Calculated properties

compound, system, functional, remark, result
single interstitial Mn atom in a-Al₂O₃, "defect charge +1, EF at mid-gap, mean over cells (lowest-energy site in each)", HSE06 on r2SCAN geometries, not checked against measurements; a learned potential made the glass; charge or spin leaves the guest in some cells; an electronic state is unsure, solution energy (against a free Mn atom) -1.70 eV
a-SiO₂ with 4.1 F atoms/nm², "etch step (*O)SiF3 + HF(g) + H2O(g) → *OH + H2O(g) + SiF4(g) (HF breaking the last Si-O back bond, with H2O as the proton's relay; once the site has reacted with 2 HF), surface Si with pre-reaction bonds to F of 1.56, 1.57 and 1.57 Å and to O of 1.60 Å, of which the 1.60 Å one breaks, lateral cell area 1.45 nm²", HSE06-D3(BJ)//r2SCAN+rVV10 with a CCSD(T) cluster correction, "not checked against measurements; one patch of a glass that a learned potential made; one site of one small amorphous model; the surface is metastable, as it has a lower form", "co-adsorption energy of both molecules before reaction (negative if bound) -0.99 eV; reaction energy (from the separated reactants to the separated products) 0.03 eV; reaction energy (from the separated reactants to the adsorbed products, before desorption) -0.79 eV; desorption energy of both gaseous products 0.82 eV"